Computed values

diamond cubic Si (Fd-3m), Zn on Si's site next to interstitial F, charge 0, spin 1/2, about Cs symmetry, nucleus: Si with 1 Zn at 2.32 Å and 3 Si at 2.32 to 2.35 Å, 4.12 Å from the atom with the most spin, mean of 2 alike; DD-PBE0 on HSE06 geometries; net spin on the atom (in its Voronoi cell) 0.044 electrons
rutile tin dioxide, Sn-site Al (AlSn), charge +1, spin 1, about C1 symmetry, nucleus: Sn with 6 O at 2.06 to 2.11 Å, 3.64 Å from the atom with the most spin, mean of 2 alike; r²SCAN on HSE06 geometries; net spin on the atom (in its Voronoi cell) -0.001 electrons
β-silicon nitride (#176), N-site As (AsN), charge -3, spin 1/2, on the N site with 3 Si at a mean 1.74 Å, about C1 symmetry, nucleus: Si with 4 N at 1.71 to 1.75 Å, 3.44 Å from the atom with the most spin; DD-PBE0 on HSE06 geometries (remark: this charge is never the stable one); net spin on the atom (in its Voronoi cell) 0.007 electrons
monoclinic HfO2 (P21/c), C on O's site next to F on O's site, charge 0, spin 1/2, on the O site with 4 Hf at a mean 2.20 Å and the O site with 3 Hf at a mean 2.08 Å, about C1 symmetry, nucleus: Hf with 6 O at 2.06 to 2.25 Å and 1 C at 2.24 Å, 2.24 Å from the atom with the most spin; HSE06 (remark: this charge is never the stable one); net spin on the atom (in its Voronoi cell) 0.033 electrons; net s spin on the atom (in its PAW sphere) 0.001 electrons; net p spin on the atom (in its PAW sphere) 0.004 electrons; net d spin on the atom (in its PAW sphere) 0.023 electrons
4H-silicon carbide, Si–vacancy defect pair (SiC–VC), 4H polytype, charge +1, spin 1/2, on the quasi-cubic site of C and the quasi-cubic site of C, about C1 symmetry, nucleus: Si with 3 C at 1.85 to 1.89 Å, 3.2 Å from the atom with the most spin; DD-PBE0 on HSE06 geometries; net spin on the atom (in its Voronoi cell) 0.163 electrons
sinoite (disilicon dinitride oxide), Si-site Cu (CuSi), charge -1, spin 1, about C1 symmetry, nucleus: Si with 1 O at 1.59 Å and 3 N at 1.74 Å, 3.06 Å from the atom with the most spin; DD-PBE0 on HSE06 geometries; net spin on the atom (in its Voronoi cell) 0.005 electrons
alpha-quartz SiO2 (P3221), C on O's site next to C on O's site, charge -1, spin 1/2, about C1 symmetry, nucleus: C with 1 C at 1.48 Å and 2 Si at 1.80 to 1.82 Å, part of the defect, 1.48 Å from the atom with the most spin; r²SCAN on HSE06 geometries; net spin on the atom (in its Voronoi cell) 0.365 electrons
A-lanthanum oxide, vacancy–H defect pair (V_{O}–Hᵢ), charge -2, spin 3/2, on the O site with 4 La at a mean 2.39 Å, about C3v symmetry, nucleus: La with 7 O at 2.35 to 2.86 Å and 1 H at 2.44 Å, 6.07 Å from the atom with the most spin; PBEsol on HSE06 geometries (remark: the ground state is unsure); net spin on the atom (in its Voronoi cell) 0.021 electrons
HfZrO4 (Pc), C on O's site, polar orthorhombic phase, Hf and Zr in alternate (001) planes, charge +1, spin 1/2, on the O site with 2 Hf and 2 Zr at a mean 2.19 Å, about C1 symmetry, nucleus: Hf with 6 O at 2.06 to 2.25 Å and 1 C at 2.36 Å, 2.36 Å from the atom with the most spin; HSE06 (remark: this charge is never the stable one); net spin on the atom (in its Voronoi cell) 0.053 electrons; net s spin on the atom (in its PAW sphere) 0.002 electrons; net p spin on the atom (in its PAW sphere) 0.004 electrons; net d spin on the atom (in its PAW sphere) 0.038 electrons
AlN (aluminum nitride), Al antisite on the N site (AlN), charge -1, spin 1/2, about Cs symmetry, nucleus: N with 4 Al at 1.85 to 1.93 Å, 3.33 Å from the atom with the most spin, mean of 2 alike; r²SCAN on HSE06 geometries; net spin on the atom (in its Voronoi cell) 0.013 electrons
zinc blende SiGe, Cu interstitial (Cuᵢ), an ordered alloy, charge 0, spin 1/2, about Td symmetry, nucleus: Cu with 4 Si at 2.45 Å and 6 Ge at 2.80 to 2.81 Å, part of the defect and with the most spin; HSE06 (remark: probably depends on the cell's size); net spin on the atom (in its Voronoi cell) 0.130 electrons; net s spin on the atom (in its PAW sphere) 0.064 electrons; net p spin on the atom (in its PAW sphere) 0.003 electrons; net d spin on the atom (in its PAW sphere) -0.010 electrons
bixbyite indium oxide (#206), In-site Cu (CuIn), charge -1, spin 1/2, on the In site with 6 O at a mean 2.19 Å, about C2 symmetry, nucleus: Cu with 4 O at 1.99 to 2.17 Å, part of the defect and with the most spin; r²SCAN on HSE06 geometries; net spin on the atom (in its Voronoi cell) 0.676 electrons